First-principles data

According to DD-RSH-CAM, BaAg$_2$SiO$_3$Se (Cmm2) has a theoretical minimum direct energy gap of 2.448 eV.
According to MS-B86bl, Pt$_5$Au (P4/mmm) has a volume of 15.3 Å³ per atom.
According to hybrid DFT (HSE06), NbCu$_2$Al (P6$_3$/mmc) has a theoretical band gap E$_g$ of 0.00 eV.
At the SCAN+rVV10 level, NbAlRu (Pmma) shows a DOS within ~0.4 eV of E$_F$ of 0.626 states/eV per atom.
At the r²SCAN+D3(BJ)+SOC level, C7H8Se (P21) (at 1 GPa) shows a volume of 9.7 Å³ per atom.
According to HSE06+D3(BJ), HfTiVSe6 (Cm) (+3% uniaxial strain along [010], other dimensions held) has a total magnetic moment per atom of 0.16 Bohr magnetons per atom.
According to vdW-DF2, Mg2AlBiO6 (R3) has an electron effective mass of 0.42 m₀.
At the DFT-PBEsol level, PtFe2Ni5 (Cmmm) shows a volume of 11.3 Å³ per atom.
According to SevenNet-0 (machine-learned potential), Ca$_2$BiNbO$_6$ (C2/m) ([010] axis strained uniaxially by -2%) has a volume of 14.2 Å³ per atom.
According to PET-OMat-S (machine-learned potential), CoNiFe$_6$ (Cmmm) (+2.25% shear, axes [010] and [100]) has a strain-induced change in total energy of 2.106 meV per atom and a shear component of the stress tensor of 2.599 GPa.
At the hybrid DFT (HSE06) level, Ni9GeSb2 (P4/mmm) (-2% uniaxial strain along [001]) shows a volume of 11.9 Å³ per atom.
According to DD-PBE0, Cs2NaLaF6 (I4/m, #87) (keeping the Rb2NaLaF6 lattice) has a theoretical band gap E$_g$ of 11.66 eV.